First-principles data

rev-vdW-DF2 gives C2H2 adspecies on the Al termination of Al3Ta(110) a shortest bond from adsorbate C to surface Al of 1.98 Å, a shortest bond from adsorbate C to surface Ta of 2.28 Å, a C-H bond length within the adsorbate of 1.10 Å and a C-C bond length within the adsorbate of 1.41 Å. ωB97M-V//r2SCAN+rVV10 gives the ligand transfer F* + GaCl3 → Cl* + GaFCl2, which hands Cl to a top Hf atom (originally bonded to 5 F and 3 O) on fluorinated monoclinic HfO2(-111), with 18.3 F per nm² (1.31 nm² cell) (remark: r2SCAN+rVV10 missed its lab check on barriers; a higher saddle may lie on the way; other bonds change too; the starting site has a lower form; the surface is metastable, as it has a lower form) an activation barrier (from the adsorbed state) of 0.73 eV, a transition-state energy (relative to the separated reactants) of -0.30 eV, a reverse barrier (from the adsorbed products) of 0.28 eV and an overall barrier (largest rise from any state to a later one, desorption included) of 1.78 eV. ωB97M-V/C-PCM//B3LYP-D4 predicts that the aqueous cleavage of the Si-Ge bond of SiHF2-GeH3 (a cluster model of SiGe) by HF2⁻ (3 further explicit waters, etchant at 1 mol/L, associative path) (remark: this method missed its lab check; ωB97M-V's barriers for Ge and SiGe are far above those from measured etch rates) has a Gibbs energy barrier at 25 °C (largest rise from the reactants or any minimum reached first) of 42.5 kJ/mol and a log10 of the Eyring rate per bond in s⁻¹ (25 °C, 1 mol/L of etchant) of 5.3. ωB97M-V/C-PCM//B3LYP-D4 gives Si-N hydrolysis in Si(OSiH3)2(NH2)-NHSiH3 (SiON cluster model, aqueous, H3PO4-assisted) (3 further explicit waters, etchant at 1 mol/L, associative path) (remark: this method missed its lab check) a Gibbs energy of the reactant complex relative to the separated reactants (25 °C) of 16.4 kJ/mol, a Gibbs energy of the first transition state relative to the separated reactants (Si-O forms, 25 °C) of 27.1 kJ/mol, a Gibbs energy of the first intermediate relative to the separated reactants (adduct, 25 °C) of -17.4 kJ/mol, a Gibbs energy of the second transition state relative to the separated reactants (H transfer, 25 °C) of 35.4 kJ/mol, a Gibbs energy of the second intermediate relative to the separated reactants (adduct, 25 °C) of -7.2 kJ/mol and a Gibbs energy of the third transition state relative to the separated reactants (Si-O forms, 25 °C) of 15.1 kJ/mol. transition-state theory on HSE06-D3(BJ)//r2SCAN+rVV10 gives HfCl4 adsorbed on a full inhibitor layer of (dimethylamino)trimethylsilane (bound by SiMe3(NMe2) + H* → SiC3H9* + C2H7N; 2.8 per nm²), less one molecule per cell, on amorphous SiO2 with 4.1 OH/nm² (1.45 nm² cell) (remark: not checked against measurements; one patch of a glass that a learned potential made; the slab has a lower form; with estimated vibrations) a Arrhenius activation energy of molecular desorption (250 °C) of 0.97 eV, a log10 of the rate constant of molecular desorption in s⁻¹ (150 °C) of 5.8, a log10 of the rate constant of molecular desorption in s⁻¹ (250 °C) of 8.0 and a log10 of the rate constant of molecular desorption in s⁻¹ (350 °C) of 9.5. r2SCAN+rVV10 gives the reaction O-ZnEt* + H2O → O-Zn(OH)* + C2H6 (co-reactant's ligand exchange; following O-H* + ZnEt2 → O-ZnEt* + C2H6; the grafted Zn is bonded to two O of the surface) on amorphous InGaZnO4 with 6.9 OH/nm² (1.16 nm² cell) (remark: this method missed its lab check on barriers; one patch of a glass that a learned potential made; the barrier may be largely the molecule's release from another site) an activation barrier (from the adsorbed state) of 1.25 eV, a transition-state energy (relative to the separated reactants) of 0.22 eV and a reverse barrier (from the adsorbed products) of 1.03 eV. DD-PBE0 on HSE06 geometries predicts that the (C_i–As_Si) defect complex in diamond cubic silicon [Fd-3m] (charge 0, spin 1/2, about Cs symmetry, nucleus: Si with 4 Si at 2.35 to 2.36 Å, 5.38 Å from the atom with the most spin, mean of 2 alike) (remark: sensitive to the k-mesh; the isotropic part lacks core polarization) has an isotropic ²⁹Si hyperfine coupling a of -9.53 MHz and an axial ²⁹Si hyperfine coupling b (A∥ = a + 2b) of -1.26 MHz. ωB97X-D3(BJ) predicts that gaseous Ta((CH3)3CN)(N(CH3)2)2Cl has a dipole moment of 2.96 D. HSE06 (partly with r2SCAN force constants) + T-matrix and Boltzmann transport gives a H_i center in zinc-blende aluminum arsenide (charge +1, no free-carrier scattering, 1e20 defects/cm³) (remark: the same calculation in r2SCAN missed its lab check on dopants that give free carriers; the defect's scattering is probably a little low; rough, as an atom is too loosely held to be harmonic) a reduction of the lattice thermal conductivity at 300 K of 66 % and an added thermal resistivity at 300 K of 20 m K/kW. r²SCAN predicts that an isolated [111] wire in vacuum, 1.55 nm in diameter, of rhodium aluminide [Pm-3m] (74 atoms per repeat, as Al37Rh37) has a share of the bulk's bonds lost in the ideal cut (bonds of up to 3.09 Å) of 16 % and a share of undercoordinated atoms in the ideal cut of 49 %. r2SCAN+rVV10 predicts that an isolated Ir adatom on Ir(111) with in-surface Zr at a concentration of 1/4 ML (remark: not checked against measurements; functionals disagree on its spin; the added element's arrangement is assumed) has a hopping diffusion barrier in the easiest direction of 0.822 eV and a barrier for exchange with a surface atom of 1.241 eV. r2SCAN-D4//ωB97X-D3(BJ) predicts that the gas-phase dissociative ionization e⁻ + InMe2(OSiMe3) → InMe(OSiMe3) + CH3⁺ + 2 e⁻ (remark: not checked against measurements) has a thermochemical threshold energy at 0 K of 12.49 eV. harmonic transition-state theory on RPBE//rev-vdW-DF2 gives the reaction Co(CH3N(CH3)CH2CHN(CH3)CH3)Cl* → Co(CH3N(CH3)CH2CHN(CH3)CH3)* + Cl* on Co(0001) a log10 of the forward rate constant in s⁻¹ (200 °C) of 10.9, a log10 of the forward rate constant in s⁻¹ (300 °C) of 11.2, a log10 of the forward rate constant in s⁻¹ (400 °C) of 11.4 and a log10 of the backward rate constant in s⁻¹ (300 °C, per site at unit coverages) of 9.9. LDA gives monoclinic (P21/c) ZrO2 with La on 6.25% of cation sites and H on 3.12% of anion sites (stress-free, one quasi-random Zr30La2O62H2 cell) (remark: not checked against measurements) a shortest edge of the pseudocubic cell of 5.113 Å, a middle edge of the pseudocubic cell of 5.210 Å and a longest edge of the pseudocubic cell of 5.248 Å. detailed balance with unit sticking on r2SCAN+rVV10//rev-vdW-DF2 gives NO adsorbed on Si-terminated C54-TiSi2(111) (remark: the same calculation in rev-vdW-DF2 missed its lab check on binding energies) a log10 of the desorption rate constant in s⁻¹ (200 °C) of -9.6, a log10 of the desorption rate constant in s⁻¹ (300 °C) of -5.0 and a log10 of the desorption rate constant in s⁻¹ (400 °C) of -1.7. r2SCAN+rVV10 predicts that a 4-atom Cu cluster on the bare InP(110) surface (lowest form found, unreacted with the surface) (remark: this method missed its lab check; an atom lies within the surface; includes the cost of raising sunken adatoms to the surface; rests on an intact structure that is metastable against reacting with the surface) has a binding energy per atom against isolated adatoms (positive if bound) of 0.53 eV.